With PBE, we obtain for Cd2SSe (Cm) an E − E(Cm order, 44% unlike pairs) of 1.245 meV/atom.